[r2SCAN+rVV10] atomic Cl adsorbed on bare Si(111), with adatoms and rest atoms (2×2), coverage 0.65 per nm² (remark: the gap nearly closes, so it's sensitive to the cell and method): adsorption-induced change in vacuum level, ΔE_vac = 0.09 eV, magnitude of the net Hirshfeld spin moment on the adsorbate = 0.00 Bohr magnetons